amorphous InGaZnO4, O atom (bonded to 2 In, 1 Ga and 1 Zn; 2.88 Å from the defect) at interstitial H (charge -1; as H on metal; nearest metals Ga at 1.5 Å, Zn at 2.3 Å, Ga at 2.5 Å, Ga at 2.9 Å and Zn at 3.0 Å); LAK on r²SCAN geometries (remark: such values missed their lab check; a learned potential made the glass; the structure isn't a minimum in HSE06; usually not the lowest form at this charge); ¹⁷O quadrupolar coupling constant C_Q 2.74 MHz